Simulation summary

InGaZnO₄ (amorphous, low density, 5.24 g/cm³), Ga atom (bonded to 5 O at 1.86 to 2.25 Å), quenched structure 2, no defects
functional: r2SCAN with semicore states
remark: such values missed their lab check; a learned potential made the glass
quadrupole coupling C_Q of ⁷¹Ga: -11.7 MHz

amorphous In-Ga-Zn-O (In:Ga:Zn = 1:2:1), Ga atom (bonded to 4 O; 3.58 Å from the defect) at an O vacancy (charge +2; the missing O was bonded to 1 In, 2 Ga and 1 Zn; nearest metals Ga at 2.4 Å, Zn at 2.5 Å, In at 2.5 Å, Ga at 2.8 Å and Ga at 3.6 Å)
functional: r2SCAN
remark: such values missed their lab check; a learned potential made the glass; the sign means little, as η is near 1
quadrupole coupling C_Q of ⁷¹Ga: 19.1 MHz
field-gradient asymmetry η: 0.95

amorphous Ga₂O₃, Ga atom (neighbours O at 1.89, 1.92 and 1.97 Å; H at 1.55 Å; nearest metal Ga at 3.12 Å; 1.55 Å from the defect) at interstitial H (charge -1; as H on metal; nearest metals Ga at 1.6 Å, Ga at 2.4 Å, Ga at 2.6 Å, Ga at 2.9 Å and Ga at 2.9 Å)
functional: LAK on r2SCAN geometries
remark: such values missed their lab check; a learned potential made the glass; the structure isn't a minimum in HSE06; usually not the lowest form at this charge; the sign means little, as η is near 1
quadrupole coupling C_Q of ⁷¹Ga: 17.0 MHz
field-gradient asymmetry η: 0.92

amorphous ternary oxide containing gallium and zinc in a mole ratio of 1 to 5, Ga atom (bonded to 4 O; 2.31 Å from the defect) at an O vacancy holding two H (charge +2; as one H on metal and a hydroxyl; the missing O was bonded to 2 Ga and 1 Zn; nearest metals Ga at 1.4 Å, Zn at 1.9 Å, Ga at 2.3 Å, Zn at 3.6 Å and Zn at 3.6 Å)
functional: LAK on r2SCAN geometries
remark: such values missed their lab check; a learned potential made the glass; includes a lasting rearrangement of the glass
quadrupole coupling C_Q of ⁷¹Ga: 25.6 MHz